Calculated properties

Crystal, Case, Theory, Remark, Result
TiN(111) with a full NH adlayer extending the nitrogen sublattice, "C atom (bonded to 2 H, C and Al; one of 3 alike) of intact adsorbed AlEt3, 1.08 nm⁻² coverage", r²SCAN ΔSCF on r²SCAN+rVV10 geometries, not checked against measurements; an idealized termination, "initial-state part of the C 1s shift (relative to C bonded to 2 H, C and Al in gaseous AlEt3, after adding the adsorbate-free surface's work function) -1.70 eV"
"bare cubic TaN(100), distorted", "C atom (bonded to 2 H, C and Ga; one of 2 alike) of intact adsorbed GaEt3, coverage 0.65 per nm²", r²SCAN ΔSCF on r²SCAN+rVV10 geometries, "not checked against measurements; the thin slab distorts; the surface is metastable, as it has a lower form; the slab is probably too thin, so it may be 0.4 eV off", "initial-state part of the C 1s shift (relative to C bonded to 2 H, C and Ga in gaseous GaEt3, after adding the adsorbate-free surface's work function) 0.16 eV"
"hydroxylated hexagonal La2O3(0001), with 10.0 OH per nm²", "C atom (in C6H16HfN2; bonded to 3 H and N; one of 2 alike) of the adsorbed product of the step O-H* + O-Hf(NEtMe)3* → (O)2Hf(NEtMe)2* + HNEtMe (earlier: Hf(NEtMe)4 binds at O-H and loses NEtMe as HNEtMe), coverage 0.83 per nm²", r²SCAN ΔSCF on r²SCAN+rVV10 geometries, "not checked against measurements; one of several forms of this termination; the surface is metastable, as it has a lower form; the product may have lower forms", "initial-state C 1s binding energy shift vs. C bonded to 3 H and N in gas-phase Hf(NEtMe)4, mean of 4 such atoms -0.96 eV"
"dimerized Si(100) (2×1) fully covered by OH/H pairs, one per dimer, with the OH groups in line along one side of the row", "C atom (in a molecule with no bond to the surface; bonded to H, O and C) of intact adsorbed benzaldehyde, 0.85 nm⁻² coverage", r²SCAN ΔSCF on r²SCAN+rVV10 geometries, "not checked against measurements; the surface is metastable, as it has a lower form; at best metastable, as a reacted form is lower", "initial-state part of the C 1s shift (relative to C bonded to H, O and C in gaseous benzaldehyde) 1.08 eV"